DFT results

- O8 Pb2 Zr3 (C2/m, monoclinic), +1% biaxial strain in the (010) plane: DFT-HSE06 maximum distance from O to its first-shell neighbors 2.313 Å, (010) out-of-plane strain -0.451 %
- As1 Cl2 F1 (Cm, monoclinic), at 2 GPa: r2SCAN+D3(BJ) (remark: doubtful: it relaxed to a cell whose proportions differ from the given one's by over 8%) mean atomic volume 22 Å³ per atom
- Cu5 Mo1 (P6̄2m, hexagonal): DFT-r2SCAN (remark: doubtful: it includes the strain energy of another functional's geometry) ΔEf 0.2 eV per atom
- Au1 F1 Sr1 Te1 (P4/nmm, tetragonal): DFT-r2SCAN softest optical mode frequency at q = 0 (negative if unstable) -41.48 cm^-1
- Li8 O16 Se3 Te1 (P2, monoclinic): DSH calculated minimum direct band gap 6.192 eV, median energy of optical excitations 13.81 eV
- Co3 Pd5 (P4/mmm, tetragonal), +3% biaxial strain in the (001) plane, other dimensions held: DFT-PBEsol DOS near EF (about ±0.2 eV) 1.177 states/eV per atom, DOS spin polarization near EF -74.76 %, largest atomic spin magnetic moment 2.036 μB, spin-orbit-induced magnetic anisotropy energy (positive for an easy axis) -0.084 meV/atom, magnetocrystalline anisotropy energy per unit volume (positive values favor an easy axis) -0.959 MJ/m³, μ_orb of the most magnetic element 0.113 μB
- Co1 Ni4 Pd1 Pt2 Si4 (Amm2, orthorhombic): PET-OMat-S (machine-learned potential) (remark: without LO-TO splitting) highest Γ-point phonon frequency 461 cm^-1
- Sr2Ni6Sn (C2/m): DFT-HSE06 calculated energy gap 0.0 eV